Relaxed structures from a DFT study of Mn on Ge's site at the Lomer edge dislocation in Ge (Fd-3m)

They can include metastable forms and reference structures, such as a clean host or a free molecule. Learned potentials proposed many of the starting structures, and made any amorphous part.

The defect in the dipole's cell (Ge559Mn, charge +1, net moment 4.2 μB), relaxed in r2SCAN:
560
Lattice="19.962 -20.1924 -2.0262 19.9653 20.1924 1.9898 0 0 16.0607" pbc="T T T"
Ge 30.611 -4.783 -0.139
Ge 27.773 -0.546 -0.057
Ge 33.456 -0.546 -0.061
Ge 20.059 -18.037 -0.02
Ge 22.158 -16.593 -0.024
Ge 18.183 -16.542 -0.017
Ge 20.505 -12.269 -0.023
Ge 24.509 -12.271 -0.025
Ge 16.601 -12.213 -0.02
Ge 12.664 -12.09 -0.015
Ge 10.647 -10.769 -0.01
Ge 14.673 -10.769 -0.017
Ge 18.573 -10.793 -0.021
Ge 22.51 -10.816 -0.025
Ge 26.572 -10.844 -0.027
Ge 8.643 -6.779 -0.006
Ge 12.64 -6.779 -0.013
Ge 16.52 -6.611 -0.018
Ge 20.401 -6.485 -0.024
Ge 24.443 -6.438 -0.029
Ge 28.584 -6.304 -0.016
Ge 32.64 -6.305 -0.017
Ge 10.642 -5.483 -0.009
Ge 6.776 -5.272 -0.006
Ge 14.51 -5.27 -0.012
Ge 18.361 -5.054 -0.02
Ge 22.344 -5.026 -0.026
Ge 26.416 -4.944 -0.044
Ge 34.807 -4.945 -0.05
Ge 9.396 -1.317 -0.01
Ge 11.887 -1.317 -0.007
Ge 5.643 -0.824 -0.003
Ge 15.641 -0.823 -0.015
Ge 1.616 -0.744 0
Ge 19.673 -0.744 -0.019
Ge 23.718 -0.686 -0.025
Ge 37.506 -0.684 -0.037
Ge 30.615 -3.277 1.92
Ge 32.975 -1.96 1.948
Ge 19.681 -19.445 1.985
Ge 22.344 -15.159 1.984
Ge 18.373 -15.129 1.989
Ge 20.406 -13.695 1.986
Ge 24.43 -13.738 1.982
Ge 16.527 -13.584 1.988
Ge 10.643 -9.433 1.997
Ge 14.668 -9.429 1.99
Ge 18.572 -9.397 1.986
Ge 22.513 -9.362 1.981
Ge 26.575 -9.348 1.986
Ge 30.61 -9.33 1.979
Ge 8.627 -8.111 2.002
Ge 12.662 -8.11 1.996
Ge 16.599 -7.982 1.991
Ge 20.5 -7.915 1.984
Ge 24.512 -7.911 1.978
Ge 28.576 -7.83 1.975
Ge 10.641 -4.181 1.998
Ge 6.868 -3.909 2.002
Ge 14.415 -3.909 1.994
Ge 18.166 -3.637 1.985
Ge 22.158 -3.591 1.98
Ge 26.282 -3.488 1.969
Ge 34.944 -3.491 1.966
Ge 8.869 -2.605 1.998
Ge 12.414 -2.606 2.001
Ge 5.191 -2.221 2.003
Ge 16.094 -2.219 1.994
Ge 20.052 -2.151 1.99
Ge 24.082 -2.106 1.982
Ge 37.141 -2.106 1.967
Ge 28.252 -1.959 1.954
Ge 8.279 1.97 2.001
Ge 13.008 1.97 1.997
Ge 4.115 2.111 2.004
Ge 17.175 2.109 1.994
Ge 21.198 2.152 1.99
Ge 25.14 2.227 1.991
Ge 36.086 2.23 1.978
Ge 28.843 2.594 1.965
Ge 32.386 2.594 1.968
Ge 10.642 3.243 1.999
Ge 6.308 3.497 2
Ge 14.98 3.494 1.998
Ge 19.097 3.596 1.997
Ge 23.079 3.646 1.999
Ge 26.841 3.9 1.984
Ge 34.388 3.901 1.973
Ge 30.615 4.172 1.976
Ge 8.625 7.832 2
Ge 12.669 7.831 1.998
Ge 16.746 7.918 1.997
Ge 20.752 7.918 1.994
Ge 24.655 7.976 1.988
Ge 28.592 8.101 1.982
Ge 10.646 9.343 1.995
Ge 14.682 9.345 1.996
Ge 18.745 9.371 1.995
Ge 22.683 9.396 1.991
Ge 26.585 9.421 1.988
Ge 24.731 13.579 1.989
Ge 16.816 13.75 1.993
Ge 20.854 13.702 1.994
Ge 22.893 15.134 1.989
Ge 18.914 15.162 1.99
Ge 20.053 -18.04 3.995
Ge 18.173 -16.55 3.992
Ge 22.154 -16.595 3.99
Ge 20.506 -12.267 3.992
Ge 24.507 -12.274 3.992
Ge 16.6 -12.213 3.996
Ge 12.663 -12.091 4.001
Ge 10.647 -10.769 4.006
Ge 14.672 -10.769 3.999
Ge 18.572 -10.793 3.994
Ge 22.511 -10.814 3.99
Ge 26.57 -10.849 3.992
Ge 8.643 -6.779 4.009
Ge 12.64 -6.778 4.002
Ge 16.522 -6.61 3.997
Ge 20.403 -6.485 3.99
Ge 24.44 -6.445 3.986
Ge 28.568 -6.305 3.98
Ge 32.656 -6.307 3.978
Ge 10.642 -5.482 4.006
Ge 6.775 -5.271 4.009
Ge 14.511 -5.27 4.003
Ge 18.363 -5.054 3.995
Ge 22.347 -5.026 3.99
Ge 26.411 -4.947 3.982
Ge 34.811 -4.949 3.977
Ge 30.612 -4.761 3.97
Ge 9.395 -1.317 4.005
Ge 11.888 -1.317 4.008
Ge 5.639 -0.825 4.012
Ge 15.644 -0.824 4
Ge 1.608 -0.747 4.013
Ge 19.681 -0.746 3.996
Ge 23.73 -0.692 3.989
Ge 37.493 -0.692 3.977
Ge 27.838 -0.56 3.975
Ge 33.39 -0.561 3.971
Ge 7.865 0.553 4.008
Ge 13.419 0.553 4.005
Ge 3.761 0.692 4.011
Ge 17.526 0.691 4.002
Ge 21.577 0.746 3.999
Ge 25.613 0.826 3.993
Ge 35.615 0.827 3.977
Ge 29.367 1.314 3.981
Ge 31.862 1.313 3.983
Ge 10.645 4.778 4.007
Ge 6.441 4.959 4.008
Ge 14.849 4.956 4.005
Ge 18.91 5.029 4.003
Ge 22.884 5.058 4.003
Ge 26.743 5.262 3.989
Ge 34.482 5.264 3.98
Ge 30.613 5.473 3.984
Ge 8.595 6.312 4.006
Ge 12.694 6.311 4.005
Ge 16.823 6.451 4.005
Ge 20.85 6.492 4.004
Ge 24.733 6.605 3.997
Ge 28.615 6.77 3.991
Ge 32.613 6.771 3.983
Ge 14.684 10.842 4.01
Ge 18.744 10.825 4.002
Ge 22.683 10.791 3.999
Ge 26.584 10.762 3.995
Ge 24.657 12.208 3.996
Ge 16.746 12.278 3.999
Ge 20.756 12.273 4
Ge 12.682 12.361 3.999
Ge 19.099 16.598 3.999
Ge 23.084 16.552 3.998
Ge 21.203 18.039 3.994
Ge 19.68 -19.445 6.002
Ge 22.341 -15.163 5.999
Ge 18.372 -15.13 5.997
Ge 20.405 -13.695 5.997
Ge 24.426 -13.743 5.997
Ge 16.526 -13.584 6.003
Ge 10.643 -9.432 6.013
Ge 14.668 -9.428 6.005
Ge 18.573 -9.397 6.001
Ge 22.513 -9.363 5.997
Ge 26.579 -9.34 5.996
Ge 30.61 -9.329 5.995
Ge 8.626 -8.111 6.017
Ge 12.662 -8.109 6.011
Ge 16.599 -7.981 6.006
Ge 20.501 -7.914 6
Ge 24.511 -7.91 5.997
Ge 28.587 -7.816 5.996
Ge 10.641 -4.181 6.014
Ge 6.868 -3.909 6.017
Ge 14.416 -3.909 6.01
Ge 18.168 -3.637 6.001
Ge 22.161 -3.593 5.998
Ge 26.282 -3.491 5.995
Ge 34.943 -3.494 5.992
Ge 30.615 -3.245 5.994
Ge 8.869 -2.605 6.013
Ge 12.414 -2.606 6.017
Ge 5.189 -2.221 6.019
Ge 16.096 -2.219 6.009
Ge 20.055 -2.152 6.006
Ge 24.084 -2.105 6.001
Ge 37.139 -2.107 5.987
Ge 28.252 -1.962 5.996
Ge 32.974 -1.962 5.992
Ge 8.277 1.969 6.016
Ge 13.009 1.969 6.012
Ge 4.111 2.11 6.019
Ge 17.177 2.108 6.008
Ge 21.202 2.15 6.004
Ge 25.158 2.216 6.001
Ge 36.068 2.218 5.987
Ge 28.841 2.598 5.992
Ge 32.387 2.598 5.995
Ge 10.642 3.241 6.013
Ge 6.306 3.495 6.015
Ge 14.981 3.492 6.013
Ge 19.1 3.594 6.011
Ge 23.088 3.638 6.009
Ge 26.841 3.904 6
Ge 34.387 3.905 5.988
Ge 30.615 4.174 5.994
Ge 8.624 7.83 6.015
Ge 12.669 7.829 6.014
Ge 16.748 7.915 6.014
Ge 20.751 7.921 6.009
Ge 24.656 7.976 6.004
Ge 28.593 8.1 5.998
Ge 10.646 9.341 6.011
Ge 14.684 9.341 6.014
Ge 18.744 9.373 6.01
Ge 22.684 9.396 6.006
Ge 26.586 9.421 6.003
Ge 24.73 13.58 6.004
Ge 16.82 13.743 6.009
Ge 20.852 13.702 6.008
Ge 22.891 15.134 6.004
Ge 18.91 15.163 6.005
Ge 20.056 -18.039 8.011
Ge 22.156 -16.595 8.006
Ge 18.182 -16.542 8.002
Ge 20.504 -12.27 8.006
Ge 24.506 -12.274 8.002
Ge 16.601 -12.213 8.011
Ge 12.663 -12.09 8.016
Ge 10.646 -10.77 8.021
Ge 14.672 -10.769 8.013
Ge 18.572 -10.793 8.009
Ge 22.509 -10.816 8.005
Ge 26.57 -10.849 8.001
Ge 8.643 -6.779 8.024
Ge 12.64 -6.778 8.018
Ge 16.522 -6.61 8.012
Ge 20.403 -6.485 8.006
Ge 24.44 -6.445 8.006
Ge 28.568 -6.305 8.01
Ge 32.656 -6.307 8.008
Ge 10.642 -5.482 8.022
Ge 6.775 -5.271 8.024
Ge 14.511 -5.27 8.019
Ge 18.363 -5.054 8.011
Ge 22.347 -5.026 8.009
Ge 26.411 -4.947 8.011
Ge 34.811 -4.949 8.006
Ge 30.612 -4.761 8.018
Ge 9.395 -1.317 8.021
Ge 11.888 -1.317 8.024
Ge 5.638 -0.825 8.027
Ge 15.644 -0.824 8.015
Ge 1.608 -0.747 8.03
Ge 19.681 -0.746 8.011
Ge 23.73 -0.691 8.01
Ge 37.493 -0.692 7.998
Ge 27.838 -0.561 8.016
Ge 33.39 -0.561 8.012
Ge 7.865 0.553 8.024
Ge 13.418 0.553 8.02
Ge 3.761 0.692 8.026
Ge 17.526 0.691 8.017
Ge 21.576 0.746 8.015
Ge 25.614 0.826 8.012
Ge 35.615 0.827 7.996
Ge 29.367 1.314 8.004
Ge 31.862 1.314 8.006
Ge 10.644 4.776 8.021
Ge 6.441 4.957 8.023
Ge 14.849 4.955 8.019
Ge 18.912 5.027 8.017
Ge 22.884 5.058 8.011
Ge 26.743 5.262 8.008
Ge 34.481 5.264 7.999
Ge 30.613 5.472 8.003
Ge 8.595 6.31 8.022
Ge 12.693 6.308 8.02
Ge 16.826 6.446 8.019
Ge 20.85 6.492 8.015
Ge 24.733 6.604 8.012
Ge 28.615 6.77 8.006
Ge 32.612 6.771 7.999
Ge 14.679 10.85 8.019
Ge 18.744 10.824 8.018
Ge 22.683 10.792 8.014
Ge 26.584 10.762 8.01
Ge 24.656 12.208 8.01
Ge 16.746 12.278 8.018
Ge 20.754 12.274 8.015
Ge 12.671 12.375 8.019
Ge 19.096 16.596 8.016
Ge 23.082 16.551 8.014
Ge 21.201 18.039 8.01
Ge 19.687 -19.445 10.017
Ge 22.344 -15.16 10.014
Ge 18.372 -15.131 10.016
Ge 20.405 -13.696 10.014
Ge 24.43 -13.738 10.011
Ge 16.527 -13.585 10.019
Ge 10.643 -9.433 10.028
Ge 14.668 -9.428 10.02
Ge 18.572 -9.397 10.016
Ge 22.512 -9.363 10.012
Ge 26.574 -9.348 10.006
Ge 30.61 -9.33 10.01
Ge 8.626 -8.111 10.032
Ge 12.661 -8.11 10.026
Ge 16.599 -7.982 10.021
Ge 20.5 -7.915 10.015
Ge 24.511 -7.912 10.015
Ge 28.575 -7.831 10.016
Ge 10.641 -4.181 10.029
Ge 6.868 -3.909 10.033
Ge 14.415 -3.909 10.024
Ge 18.166 -3.637 10.016
Ge 22.159 -3.591 10.015
Ge 26.282 -3.488 10.021
Ge 34.944 -3.491 10.019
Ge 8.869 -2.605 10.028
Ge 12.414 -2.606 10.032
Ge 5.191 -2.221 10.034
Ge 16.094 -2.219 10.025
Ge 20.053 -2.151 10.022
Ge 24.082 -2.105 10.021
Ge 37.141 -2.107 10.006
Ge 28.252 -1.959 10.039
Ge 32.976 -1.96 10.035
Ge 8.278 1.969 10.031
Ge 13.008 1.969 10.027
Ge 4.113 2.11 10.034
Ge 17.175 2.109 10.023
Ge 21.198 2.152 10.02
Ge 25.141 2.227 10.01
Ge 36.086 2.23 9.997
Ge 28.843 2.594 10.018
Ge 32.386 2.594 10.022
Ge 10.641 3.241 10.029
Ge 6.307 3.495 10.03
Ge 14.979 3.493 10.028
Ge 19.097 3.595 10.026
Ge 23.079 3.646 10.018
Ge 26.841 3.9 10.017
Ge 34.388 3.901 10.005
Ge 30.615 4.172 10.012
Ge 8.624 7.83 10.028
Ge 12.669 7.828 10.026
Ge 16.748 7.914 10.023
Ge 20.752 7.918 10.023
Ge 24.655 7.976 10.019
Ge 28.592 8.1 10.013
Ge 10.646 9.341 10.03
Ge 14.684 9.341 10.023
Ge 18.745 9.371 10.025
Ge 22.683 9.395 10.021
Ge 26.585 9.42 10.017
Ge 24.73 13.58 10.019
Ge 16.82 13.743 10.028
Ge 20.852 13.702 10.024
Ge 22.891 15.134 10.02
Ge 18.91 15.163 10.024
Ge 30.615 -3.277 10.068
Ge 20.058 -18.037 12.025
Ge 22.158 -16.593 12.021
Ge 18.179 -16.546 12.023
Ge 20.505 -12.269 12.022
Ge 24.509 -12.271 12.019
Ge 16.602 -12.213 12.026
Ge 12.664 -12.09 12.031
Ge 10.646 -10.77 12.036
Ge 14.673 -10.769 12.029
Ge 18.573 -10.793 12.025
Ge 22.51 -10.816 12.021
Ge 26.571 -10.844 12.019
Ge 8.643 -6.78 12.039
Ge 12.64 -6.779 12.033
Ge 16.52 -6.611 12.027
Ge 20.401 -6.485 12.021
Ge 24.443 -6.439 12.021
Ge 28.583 -6.305 12.005
Ge 32.639 -6.305 12.005
Ge 10.642 -5.483 12.037
Ge 6.776 -5.271 12.04
Ge 14.51 -5.27 12.034
Ge 18.361 -5.054 12.026
Ge 22.344 -5.027 12.025
Ge 26.415 -4.944 12.037
Ge 34.807 -4.946 12.033
Ge 9.396 -1.317 12.036
Ge 11.887 -1.318 12.039
Ge 5.642 -0.824 12.042
Ge 15.64 -0.823 12.03
Ge 1.615 -0.745 12.044
Ge 19.673 -0.744 12.026
Ge 23.718 -0.685 12.025
Ge 37.506 -0.687 12.013
Ge 27.772 -0.546 12.048
Ge 33.456 -0.546 12.045
Ge 7.867 0.554 12.039
Ge 13.416 0.553 12.035
Ge 3.766 0.693 12.041
Ge 17.521 0.692 12.032
Ge 21.568 0.746 12.029
Ge 25.592 0.844 12.012
Ge 35.638 0.845 11.997
Ge 29.361 1.288 12.02
Ge 31.869 1.288 12.022
Ge 10.645 4.778 12.036
Ge 6.442 4.959 12.038
Ge 14.848 4.956 12.034
Ge 18.909 5.029 12.032
Ge 22.884 5.056 12.029
Ge 26.742 5.26 12.023
Ge 34.483 5.263 12.013
Ge 30.613 5.475 12.018
Ge 8.595 6.312 12.037
Ge 12.694 6.311 12.035
Ge 16.822 6.451 12.034
Ge 20.851 6.491 12.032
Ge 24.732 6.604 12.027
Ge 28.613 6.769 12.022
Ge 32.614 6.771 12.014
Ge 14.683 10.842 12.029
Ge 18.745 10.824 12.033
Ge 22.683 10.791 12.029
Ge 26.584 10.761 12.025
Ge 24.656 12.208 12.025
Ge 16.746 12.277 12.037
Ge 20.755 12.273 12.031
Ge 12.681 12.361 12.04
Ge 19.099 16.597 12.034
Ge 23.084 16.552 12.03
Ge 21.203 18.039 12.026
Ge 30.61 -4.783 12.127
Ge 19.69 -19.444 14.032
Ge 22.345 -15.159 14.029
Ge 18.373 -15.131 14.032
Ge 20.406 -13.697 14.03
Ge 24.43 -13.737 14.027
Ge 16.527 -13.585 14.033
Ge 10.643 -9.433 14.043
Ge 14.668 -9.428 14.035
Ge 18.573 -9.397 14.032
Ge 22.513 -9.362 14.027
Ge 26.58 -9.34 14.026
Ge 30.61 -9.323 14.025
Ge 8.626 -8.111 14.047
Ge 12.662 -8.11 14.041
Ge 16.599 -7.982 14.036
Ge 20.5 -7.914 14.03
Ge 24.511 -7.911 14.027
Ge 28.58 -7.815 14.025
Ge 10.642 -4.181 14.044
Ge 6.871 -3.91 14.048
Ge 14.412 -3.91 14.04
Ge 18.157 -3.637 14.031
Ge 22.135 -3.589 14.028
Ge 26.249 -3.444 14.025
Ge 34.976 -3.446 14.023
Mn 30.615 -3.066 14.025
Ge 8.871 -2.606 14.043
Ge 12.413 -2.606 14.047
Ge 5.196 -2.221 14.049
Ge 16.089 -2.219 14.04
Ge 20.038 -2.151 14.036
Ge 24.053 -2.111 14.031
Ge 37.171 -2.112 14.018
Ge 28.221 -1.957 14.027
Ge 33.005 -1.956 14.022
Ge 8.279 1.971 14.046
Ge 13.007 1.97 14.042
Ge 4.115 2.111 14.049
Ge 17.174 2.11 14.039
Ge 21.197 2.153 14.035
Ge 25.144 2.222 14.031
Ge 36.083 2.225 14.017
Ge 28.846 2.593 14.022
Ge 32.383 2.594 14.025
Ge 10.642 3.242 14.044
Ge 6.308 3.497 14.045
Ge 14.979 3.494 14.043
Ge 19.096 3.596 14.042
Ge 23.082 3.642 14.039
Ge 26.843 3.897 14.031
Ge 34.387 3.898 14.019
Ge 30.615 4.174 14.025
Ge 8.624 7.832 14.044
Ge 12.668 7.831 14.042
Ge 16.746 7.917 14.041
Ge 20.752 7.918 14.039
Ge 24.654 7.976 14.034
Ge 28.592 8.1 14.028
Ge 10.646 9.343 14.047
Ge 14.682 9.345 14.042
Ge 18.745 9.371 14.041
Ge 22.683 9.396 14.037
Ge 26.585 9.42 14.033
Ge 24.731 13.579 14.034
Ge 16.816 13.75 14.044
Ge 20.854 13.702 14.039
Ge 22.893 15.134 14.036
Ge 18.913 15.163 14.041
Ge 17.522 0.692 16.048
Ge 21.569 0.746 16.045
Ge 35.637 0.846 16.037
Ge 29.362 1.288 16.025
Ge 31.869 1.288 16.027
Ge 14.848 4.957 16.05
Ge 18.909 5.03 16.048
Ge 22.884 5.056 16.045
Ge 26.742 5.26 16.035
Ge 34.483 5.263 16.026
Ge 30.613 5.475 16.031
Ge 20.851 6.491 16.048
Ge 24.732 6.604 16.042
Ge 28.613 6.769 16.037
Ge 32.614 6.771 16.029
Ge 14.678 10.85 16.05
Ge 18.744 10.825 16.048
Ge 22.683 10.792 16.044
Ge 26.584 10.762 16.04
Ge 24.656 12.208 16.041
Ge 16.745 12.277 16.048
Ge 20.755 12.274 16.046
Ge 19.122 16.6 16.047
Ge 23.094 16.552 16.044
Ge 21.218 18.04 16.041
Ge 7.867 0.554 16.054
Ge 13.417 0.554 16.05
Ge 3.767 0.694 16.057
Ge 25.592 0.843 16.053
Ge 10.645 4.779 16.052
Ge 6.442 4.959 16.053
Ge 8.595 6.313 16.052
Ge 12.694 6.312 16.05
Ge 16.822 6.451 16.05
Ge 12.677 12.376 16.05
